Simulation summary

* the reaction CHNH2* → CNH2* + H* on Al/Ni-terminated NiAl(110): r2SCAN+rVV10//rev-vdW-DF2 (remark: the same calculation in rev-vdW-DF2 missed its lab check) barrier height from the adsorbed reactant to the transition state 0.87 eV
* the reaction N2* → 2 N* on Ir(111): rev-vdW-DF2 (remark: this method missed its lab check) barrier height from the adsorbed reactant to the transition state 2.45 eV, Ea,app (from the gas-phase reactant) 1.82 eV
* O2 dissociation (O2* → 2 O*) on Rh(111) with 3.0 preadsorbed CH2CHCH2 per nm², slab cell with a surface area of 1.01 nm²: r2SCAN+rVV10//rev-vdW-DF2 (remark: the same calculation in rev-vdW-DF2 missed its lab check on clean surfaces' barriers; the slab's lower magnetic state isn't used) barrier height from the adsorbed reactant to the transition state 0.11 eV, activation energy of the reverse reaction from the separately adsorbed products 2.85 eV
* CHCC* dissociation into CH* and C2* on Ru(0001): rev-vdW-DF2 (remark: this method missed its lab check) barrier height from the adsorbed reactant to the transition state 1.00 eV
* CCCHCO(ads) → CCHCC(ads) + O(ads) on the Cu(111) surface: optB88-vdW//rev-vdW-DF2 (remark: the same calculation in rev-vdW-DF2 missed its lab check) barrier height from the adsorbed reactant to the transition state 1.88 eV
* the reaction Mo(CH3NCH2)(N(CH3)2)* → Mo(N(CH3)2)* + CH3NCH2* on Mo(321): r2SCAN+rVV10//rev-vdW-DF2 (remark: the same calculation in rev-vdW-DF2 missed its lab check) barrier height from the adsorbed reactant to the transition state 0.81 eV
* the reaction Co(NO)* → Co* + NO* on Co(0001): rev-vdW-DF2 (remark: this method missed its lab check; a ligand is bound by another atom than usual) barrier height from the adsorbed reactant to the transition state 0.21 eV
* the reaction CuI* → Cu* + I* on Al-terminated θ-CuAl2(001) precovered with 10.9 Al per nm², 1.46 nm² cell: rev-vdW-DF2 (remark: this method missed its lab check on clean surfaces' barriers; an adsorbed state may be short-lived; it may split as it lands; the saddle has no imaginary mode on a rigid slab) barrier height from the adsorbed reactant to the transition state 0.17 eV
* SiBr3(a) → SiBr2(a) + Br(a) step on the C49-TiSi2(021) slab terminated by Si (bulk cell with a < c < b): optB88-vdW//rev-vdW-DF2 (remark: the same calculation in rev-vdW-DF2 missed its lab check; the saddle is mainly another motion than the bond's breaking) barrier height from the adsorbed reactant to the transition state 0.31 eV
* reaction Ru(Me-amd)(CO)* → Ru(Me-amd)* + CO* on Ru/Si-terminated CsCl-type RuSi(110), Me-amd: N,N'-dimethylacetamidinate: optB88-vdW//rev-vdW-DF2 (remark: the same calculation in rev-vdW-DF2 missed its lab check) barrier height from the adsorbed reactant to the transition state 0.95 eV
* the reaction CNC(CH2)NC* → CH2CNC* + CN* on Co/Si-terminated CoSi(100): optB88-vdW//rev-vdW-DF2 (remark: the same calculation in rev-vdW-DF2 missed its lab check) barrier height from the adsorbed reactant to the transition state 1.15 eV
* reaction Co(Me-amd)* → Co* + Me-amd* on Al/Co-terminated CoAl(110), Me-amd: N,N'-dimethylacetamidinate: rev-vdW-DF2 (remark: this method missed its lab check; the program warned about an electronic state) barrier height from the adsorbed reactant to the transition state 0.22 eV
* the reaction Al(Me-amd)(CH3)2* → Al(Me-amd)(CH3)* + CH3* on Al/Sc-terminated Al3Sc(111), Me-amd: N,N'-dimethylacetamidinate: optB88-vdW//rev-vdW-DF2 (remark: the same calculation in rev-vdW-DF2 missed its lab check) barrier height from the adsorbed reactant to the transition state 0.59 eV, Ea,app (from the gas-phase reactant) -0.81 eV
* reaction Mo((CH3)3CN)2* → Mo(CH3C(CH2)(CH3)N)((CH3)3CN)* + H* on Si-terminated tetragonal MoSi2(112): rev-vdW-DF2 (remark: this method missed its lab check) barrier height from the adsorbed reactant to the transition state 1.78 eV